Calculated properties

According to MACE-MPA-0 (machine-learned potential), OsNi6Cu [P4/mmm] has a G_H of 97.64 GPa, an E_VRH of 253.6 GPa, a C11 of 292.7 GPa, a C12 of 164.1 GPa, a C13 of 169.4 GPa and a C33 of 298.2 GPa.

At the SevenNet-0 (machine-learned potential) level, Pt2Ni3TiAl6 [Amm2] (uniaxial strain ∥ [100]: +2.25%) (remark: doubtful: it relaxed to a cell whose proportions differ from the given one's by over 8%) shows a strain-induced change in total energy of 1.460 meV atom⁻¹ and a tension-positive uniaxial stress of 1.359 GPa.

At the GGA-PBEsol level, La3Al2In4 [C2/m] shows a mean atomic volume of 25.8 A^3/atom.

At the GGA-PBEsol level, Ti6Ga2C [Fm-3m] shows a magnetic moment per atom of 0.21 μ_B/atom.